According to r2SCAN+rVV10, the reaction N-H* + Ru(tmm)(CO)3 → N-Ru(CO)3(tmm·H)* (Ru(tmm)(CO)3 = tricarbonyl(trimethylenemethane)ruthenium) on monoclinic HfO2(001) (aminated, bridging NH2: 3.8 nm⁻², bridging OH: 3.8 nm⁻²) (cell footprint 1.06 nm²) (remark: not checked against measurements; the slab has a lower form) has a reaction energy (from the separated reactants to the adsorbed products) of 0.12 eV.